Task: estimate the r²SCAN result for the (111) facet of Ga3 Lu1 (Pm-3m, cubic) (t_film = 7.2 Å).
Answer: mean distance to the nearest neighbour 2.859 Å, distance between the film's outermost nuclei 5.065 Å and shortest distance between two atoms 2.804 Å

Task: estimate the DFT-LDA result for the (010) facet of Al1 As2 B3 P2 (Cm, monoclinic) (t_film = 5.1 Å) (remark: doubtful: it includes the strain energy of another functional's geometry).
Answer: surface energy 1.28 J/m2

Q: What does GGA-PBE give for a palladium atom occupying a gold lattice site (next to 2 Ag and 10 Au) in Ag1 Au7 (Fm-3m, cubic) (site fraction 1/28)?
A: The density of states within about 0.4 eV of the Fermi level is 0.290 states/eV per atom.

Q: What does B3LYP give for neutral copper at an interstitial site in Ge1 Si5 (P-3m1, trigonal) (48 atoms per supercell) (remark: doubtful)?
A: The computed widest gap near the Fermi level is 0.388 eV, the net spin moment of the cell is 0.498 μB and the largest spin moment on one atom is 0.033 μB.

Q: What does DFT-LDA give for a 2D form of Mo1 S1 Se1 (C2/m, monoclinic) (1 layer thick)?
A: The cleavage energy is 0.29 J/m2.

Q: What does GGA-PBEsol give for C5 Ge5 Si2 (Pm, monoclinic)?
A: The volume is 13.2 Å³/atom.

Q: What does rev-vdW-DF2 give for a neutral Se vacancy (site 6 of 7) in W3MoSe7Te (P3m1) (36-atom cell, from the pure elements)?
A: The defect formation energy is 3.08 eV.

Task: estimate the HSE06@PBE result for neutral oxygen at an interstitial site in Ge5 Si3 (P3m1, trigonal) (48 atoms per supercell).
Answer: computed widest gap near the Fermi level 0.707 eV and computed gap between filled and empty levels 0.707 eV

Q: What does r²SCAN give for a neutral vacant aluminum site in Al1 Cu1 Ni1 (Imm2, orthorhombic) (27-atom cell, chemical potentials of the pure elements) (remark: doubtful: it includes the strain energy of another functional's geometry)?
A: The defect formation energy is 2.69 eV.

Q: What does r²SCAN give for neutral antisite scandium on the strontium sublattice in O6 Sc1 Sr2 V1 (I4/m, tetragonal) (30-atom cell, chemical potentials of the pure elements) (remark: doubtful: it includes the strain energy of another functional's geometry)?
A: The defect formation energy is -0.40 eV.

Task: estimate the HSE06@PBE result for a sheet of InGaS2 (R3m) (4 layers).
Answer: computed smallest direct gap 1.546 eV

Q: What does r²SCAN give for a neutral vacant carbon site (next to 2 Hf and 4 Ta) in C4 Hf1 Ta3 (Pm-3m, cubic) (32 atoms per supercell)?
A: The mean outward shift of the defect site's first shell of neighbours is 0.097 Å and the largest shift of a host atom is 0.126 Å.

Task: estimate the r²SCAN result for Al substituting for Sn (site 1 of 2) in Sn3N4 (P31c) (1 in 12) (remark: doubtful).
Answer: net spin moment of the cell 0.499 μB and largest spin moment on one atom 0.129 μB

Task: estimate the GGA-PBE result for Ge1 N8 Si2 Zr3 (Pm, monoclinic).
Answer: mean electron mass 0.64 m_e

Q: What does PET-OMAD-S (machine-learned potential) give for the (11-20) facet of As2 Be2 Mg1 (P-3m1, trigonal) (t_film = 7.5 Å)?
A: The surface energy is 0.81 J/m2.

Task: estimate the GGA-PBEsol result for C3 Ca1 Cd2 N6 (C2/m, monoclinic).
Answer: static permittivity 10.7